First-principles data

Within r²SCAN, O vacancy in the vicinity of the a-Al$_{2}$O$_{3}$/a-ZrO$_{2}$ interface (0.1 Å into the amorphous Al2O3 from interface 1) (remark: one site in one model; a metastable level in HSE06; the glass itself may hold the carrier; includes a wider rearrangement of the stack; a lower structure may be missing; the same calculation in HSE06 missed its lab check) is found to have a transition level above valence band of amorphous ZrO2 (+2/+1) of 3.93 eV.

O vacancy in the vicinity of the a-SiO$_{2}$/a-ZrO$_{2}$ interface (1.2 Å into the amorphous ZrO2 from interface 1) was studied in HSE (remark: one site in one model; a metastable level; this method missed its lab check), where its transition level above valence band of amorphous ZrO2 (+1/0) equals 3.74 eV.